With PET-OMAD-S (machine-learned potential), we obtain for rhombohedral LuRbSe2 [R-3m] a bulk modulus of 37 GPa. Calculations on Nb6IrPd [I4/mmm] with r2SCAN+SOC yield an electronic DOS in a window of about ±0.2 eV centered on the Fermi energy of 0.989 states/eV per atom. With HSE06, we obtain for trigonal Ga2Pd2SrBa [P-3m1] an electronic DOS in a window of about ±0.2 eV centered on the Fermi energy of 0.607 states/eV per atom. Calculations on Hf3Se [Cmcm] with HSEsol yield a calculated band gap of 0.00 eV. Calculations on monoclinic W2SiGe [P2/m] with HSE06 yield a transverse wave speed c_T in a polycrystalline solid of 2.430 km s⁻¹ and a θ_D from the mean sound velocity of 330.7 K. Calculations on monoclinic VZrSi2O7 [C2] with MS1 yield a largest local spin magnetic moment μ_spin of 2.634 μB. Calculations on tetragonal SnGa4Sb2S [I-42m] with PBEsol yield an atomic volume of 26.6 Å³/atom. Calculations on tetragonal Al3Rh4W [P4/mmm] with HSE06 yield an atomic volume of 13.4 Å³/atom. With HSE03, we obtain for Ti3AlC [Pm-3m] (remark: without LO-TO splitting) a highest Γ-point phonon frequency of 715 cm⁻¹. With DD-RSH-CAM, we obtain for monoclinic GaSeI [P21/m] a calculated minimum direct energy gap of 2.522 eV. Calculations on Heusler FeCo2Ge [Fm-3m] (+1.2% uniaxial strain along [110]) with r²SCAN yield a wavenumber of the lowest-lying optical phonon at the Brillouin zone centre (negative if imaginary) of 206.6 cm⁻¹. With PBEsol, we obtain for tetragonal TaNaCs2Se4 [I-42m] a wavenumber of the lowest-lying optical phonon at the Brillouin zone centre (negative if imaginary) of 32.23 cm⁻¹, a relative permittivity ε_r (electronic contribution, averaged over directions) of 4.469, a directionally averaged long-wavelength refractive index of 2.114 and a birefringence (n_e − n_o) of -0.031.